Computed values

cubic Si (elemental silicon) [#227], under [100] uniaxial tensile stress by DFT (r2SCAN) → length of the most stretched Si–Si bond at 12.5% tensile strain 2.421 Å, length of the most stretched Si–Si bond at 15% tensile strain 2.438 Å, length of the most stretched Si–Si bond at 17.5% tensile strain 2.456 Å, length of the most stretched Si–Si bond at 20% tensile strain 2.475 Å, length of the most stretched Si–Si bond at 22.5% tensile strain 2.495 Å, length of the most stretched Si–Si bond at 25% tensile strain 2.513 Å